{"formula": "O vacancy close to the interface of polar 4H-SiC surfaces with nitrided SiO2", "case": "2.3 Å inside amorphous SiO2 from interface 2 between nitrided SiO2 and the (000-1) C face of 4H-SiC, 2-fold Si-coordinated site", "xc": "HSE", "remark": "one site in one model; a metastable level; not converged with the cell's size; this method missed its lab check", "vertical +2 → +1 trap level referenced to the VBM of 4H-SiC [eV]": 3.05, "energy gained by relaxing the defect in charge state +1 from the geometry of charge state +2 [eV]": 1.58, "vertical +1 → +2 trap level referenced to the VBM of 4H-SiC [eV]": 0.06, "energy gained by relaxing the defect in charge state +2 from the geometry of charge state +1 [eV]": 1.41, "configuration coordinate displacement ΔQ for the +2/+1 transition [amu^½ Å]": 2.9}